silicon (100) surface (2×1) whose dimers each carry one hydrogen atom and one OH group, with all the groups on the same side of the row, surface Si atom (bonded to O and 2 Si, and to C of the adsorbate; 1.4 Å below the adsorbate-free surface's top heavy atom) beside reacted C2H2 (inserted into a surface Si-Si bond), surface coverage 0.85 nm⁻² by r2SCAN+rVV10 (remark: the surface is metastable, as it has a lower form; other products may be lower) → bond distance R(Si–O) 1.67 angstrom, Si–Si bond length 2.36 angstrom, bond length between surface Si and adsorbate C 1.87 angstrom
ferroelectric orthorhombic hafnium oxide, Si_Hf, C1-symmetric defect with net charge -2 by RPBE at r2SCAN's lattice → length of the shortest Si–O bond at the defect center 1.776 angstrom